First-principles data

An O atom (bonded to 2 In, 1 Ga and 1 Zn; 3.66 Å from the defect) at interstitial H (charge +1; as a hydroxyl; nearest metals Zn at 2.3 Å, Ga at 2.4 Å, In at 2.6 Å, Ga at 3.0 Å and In at 3.0 Å) in a-InGaZnO (In:Ga:Zn = 3:2:1) was studied in LAK on r2SCAN geometries (remark: such values missed their lab check; a learned potential made the glass), where its ¹⁷O NMR quadrupolar coupling parameter C_Q equals -2.44 MHz.

Within r²SCAN, an N atom (bonded to 3 Ti at 2.13 to 2.16 Å and 2 Zr at 2.17 to 2.28 Å; 2.9 Å from the defect's centre; 1.3 Å outside the electrode's outer plane that the polarization points towards) at F on O's site (1.1 Å outside the electrode's outer plane that the polarization points towards) in a stack of TiN(111)/orthorhombic Hf0.5Zr0.5O2/TiN(111) stack (remark: one small model of the interface; includes a wider rearrangement of the stack; atoms move off their sites; the stack's own moments are left out) is found to have a topological (Bader) charge of N in the ground state of -1.84 e.

Randomly placed Ru atoms on Rh sites in Rh in Fm-3m (25.0 per 100 lattice sites) was studied in GGA-PBEsol, where its closest Ru···Ru contact equals 2.58 Å, its closest Ru···Rh contact equals 2.61 Å and its closest Rh···Rh contact equals 2.63 Å.

Within r2SCAN+rVV10, In_4/β-Mo2N(001) (bare surface) (minimum-energy configuration found, non-reacted with the surface) (remark: this method missed its lab check; the slab's magnetism may be an artefact) is found to have an energy gain per atom on clustering of isolated adatoms (positive if clustering is favorable) of 0.14 eV, a ΔE for detaching one adatom to infinite separation on the surface of 0.19 eV, a per-atom atomisation energy of the adsorbed cluster into gas-phase atoms, leaving the clean slab of 3.28 eV and an energy required to break up into separate 2- and 2-atom clusters on the surface of 0.55 eV.

A Ta–La defect pair (Ta_Hf–La_Hf) in monoclinic hafnium(IV) oxide (charge -1, spin 1/2, about C1 symmetry, nucleus: Hf with 7 O at 2.06 to 2.26 Å, 3.41 Å from the atom with the most spin) was studied in HSE (remark: hardly checked against measurements for such a metal; the isotropic part lacks core polarization), where its ¹⁷⁷Hf principal hyperfine coupling constant (smallest in magnitude) equals 7.67 MHz, its ¹⁷⁷Hf principal hyperfine coupling constant (middle by magnitude) equals 7.80 MHz and its principal component of A(¹⁷⁷Hf) with the largest absolute value equals 8.60 MHz.

The etch step (*N)2(*NH)SiF + HF(g) + NH3(g) → (*N)(*NH)SiF2 + *NH + NH3(g) (HF breaking the Si-N back bond (to *N), with NH3 as the proton's relay) on amorphous Si3N4 terminated with 4.3 F atoms and 4.3 NH groups per nm² (Si site, starting coordination 1 F (1.59 Å) + 3 N (1.69, 1.80, 1.84 Å), rupture of the 1.84 Å bond, lateral cell area 1.16 nm²) was studied in RPBE//r2SCAN+rVV10 (remark: not checked against measurements; its edge-sharing tetrahedra may be unusually reactive; one patch of a glass that a learned potential made; one site of one small amorphous model; the surface is metastable, as it has a lower form), where its ΔE_rxn with reactants and products at infinite separation equals -1.71 eV, its energy of the adsorbed products relative to the separated reactants equals -1.77 eV and its desorption energy of the gas-phase product equals 0.06 eV.

A Ga–Ga defect pair (Ga_Mg–Ga_Mg) in rocksalt magnesium monoxide (charge -1, spin 1/2, about C2h symmetry, nucleus: Ga with 5 O at 2.13 to 2.44 Å, part of the defect and with the most spin, mean of 2 alike) was studied in HSE (remark: this charge is never the stable one; the isotropic part lacks core polarization), where its gallium-69 hyperfine parameter along the principal axis of weakest coupling equals 5271 MHz, its ⁶⁹Ga principal hyperfine coupling constant (second largest in magnitude) equals 5285 MHz and its largest-magnitude principal value of the ⁶⁹Ga hyperfine tensor equals 5313 MHz.

A substitutional Cu impurity at the Y site (Cu_Y) in C-type yttrium sesquioxide (charge 0, spin 1, on the Y site with 6 O at a mean 2.28 Å, about S6 symmetry, nucleus: Y with 6 O at 2.25 to 2.32 Å, 3.44 Å from the atom with the most spin, mean of 6 alike) was studied in PBEsol on HSE06 geometries, where its ∫(ρ↑ − ρ↓) dV over the atom's Voronoi cell equals 0.000 electrons.

the vapor-phase ligand metathesis of SiBr4 with Al(C2H5)3 giving SiBr3CH2CH3 and Al(C2H5)2Br was studied in ωB97X-D3(BJ), where its r(Si–Br) of the reacting bond in the first reactant equals 2.18 Å, its Si–Br Mayer bond order in the first reactant (reacting bond) equals 1.26, its Hirshfeld stockholder charge of the first reactant's silicon atom equals 0.25 e, its R_Al–C (reacting bond in reactant 2) equals 1.96 Å, its Mayer bond order of the second reactant's reacting aluminum–carbon bond equals 1.03 and its charge on the aluminum centre in the second reactant by Hirshfeld partitioning equals 0.57 e.

Within transition-state theory on r2SCAN+rVV10, a rhenium adatom on aluminum (111) (remark: this method missed its lab check on barriers; the adatom is metastable, as it's lower once it enters or rearranges the surface; functionals disagree on its spin; the prefactor is assumed, and may be tenfold off; only a scale, as the barrier is under 3 kT) is found to have an adatom-surface atom exchange rate per path at 250 °C of 1.2e+12 s⁻¹ and an adatom-surface atom exchange rate per path at 400 °C of 2.5e+12 s⁻¹.

Within LAK on r2SCAN geometries, rutile GeO2 (P42/mnm) doped with Mo on 6.25% of the Ge sites (2.2×10²¹ cm⁻³) (regularly spaced neutral dopants, constrained to the pristine r2SCAN cell, no SO coupling) (remark: not checked against measurements) is found to have a theoretical average energy of the third-lowest majority-channel gap-state band above the VB edge of 2.87 eV, a theoretical bottom of the third-lowest majority-spin impurity band in the gap (above the valence band edge) of 2.83 eV, a theoretical top of the third-lowest majority-spin impurity band in the gap (above the valence band edge) of 2.90 eV, an occupancy of the 3rd-lowest majority-spin in-gap impurity band of 0.0 %, a share on Mo of the third-lowest majority-spin impurity band in the gap of 77 % and a share on Mo's neighbors of the third-lowest majority-spin impurity band in the gap of 19 %.

wurtzite ZnS containing 33.3 at.% cadmium relative to total cations (fully relaxed, single Zn32Cd16S48 SQS) was studied in r²SCAN (remark: not checked against measurements), where its ε_11^S (static, ⊥ c) equals 8.58, its static dielectric constant along c at fixed strain equals 9.12, its high-frequency dielectric constant perpendicular to the c axis equals 5.39 and its high-frequency dielectric constant parallel to the c axis equals 5.49.

the reaction in water of the HF2⁻ anion with the silicon nitride model compound Si(OH)3-NHSiH3 to break the Si–N bond (no added explicit waters, c(etchant) = 1 mol dm⁻³, via an associative pathway) was studied in ωB97M-V/SMD//B3LYP-D4 (remark: this method missed its lab check; with so few waters the separated reactants lie too high, so the etchant seems too reactive), where its electronic energy of the pre-reaction complex with respect to the separated reactants equals -46.8 kJ/mol, its electronic energy change from the separated reactants to the first transition state (forming the Si-F bond) equals -25.0 kJ/mol, its electronic energy of INT1 (adduct) relative to the isolated reactants equals -44.0 kJ/mol, its relative electronic energy of TS2 (H transfer, separated reactants as zero) equals -19.3 kJ/mol, its E_elec rel. to isolated reactants (2nd intermediate, adduct) equals -59.5 kJ/mol and its third-step (Si–N bond scission) transition-state electronic energy relative to the reactants at infinite separation equals -39.5 kJ/mol.

Within r²SCAN, a Zn atom (bonded to 4 O; 2.95 Å from the defect) at an O vacancy (charge 0; the missing O was bonded to 2 Ga and 1 Zn; nearest metals Ga at 1.6 Å, Zn at 1.7 Å, Ga at 2.8 Å, Zn at 3.0 Å and Ga at 3.2 Å) in a-GaZnO (Ga:Zn = 1:1) (remark: not checked against measurements; a learned potential made the glass; with the core hole its sign may differ) is found to have a Zn 1s BE shift (initial state only) vs. mean Zn BE of the defect-free film of -0.43 eV and a Zn 1s binding energy shift in the initial-state approximation, relative to the same atom without the defect of -0.08 eV.

A Ga atom (bonded to 4 O; 3.76 Å from the defect) at two interstitial H from a split H2 (charge 0; as one H on metal and a hydroxyl; the metals nearest to either H are Zn at 1.6 Å, Zn at 1.9 Å, Ga at 2.3 Å, Zn at 2.5 Å and In at 2.7 Å) in a-InGaZnO (In:Ga:Zn = 3:1:2) was studied in r²SCAN (remark: such values missed their lab check; a learned potential made the glass; includes a lasting rearrangement of the glass), where its ⁷¹Ga quadrupole coupling constant (C_Q) equals -15.2 MHz and its EFG tensor asymmetry equals 0.89.

O in an interstitial site at the As core of the sessile vacancy-type Frank partial in gallium monoarsenide in #216 (b = 1/3⟨111⟩, line direction ⟨110⟩, stacking fault on (111), lowest-energy core structure found, one defect per 16.0 Å of dislocation line) was studied in HSE06 on r2SCAN geometries (remark: the same calculation in r2SCAN missed its lab check in Si), where its defect–dislocation interaction energy, attraction counted as positive, Fermi energy 0.26 eV above the valence band edge equals 1.67 eV and its defect–dislocation interaction energy, attraction counted as positive, Fermi energy 1.22 eV above the valence band edge equals 1.50 eV.